Computed values

K3CrO8 (I-42m)
functional: PBE
formation energy: -1.16 eV/atom

Fe3Ga (Pm-3n)
functional: PBE
density: 8.07 g/cm³
energy above competing phases: 65 meV/atom
cohesive energy: 4.40 eV/atom
states at Fermi level: 0.52 per eV per atom

Lu2Cu2Se3S (P21)
functional: r²SCAN+D4
magnetic moment: 0.00 μB/atom

cubic HfVF6 (Fm-3m, No. 225)
functional: r2SCAN
largest atomic moment: 2.25 μB
magnetisation: 0.00 T
lead of parallel spins over the best other order: -4 meV per magnetic atom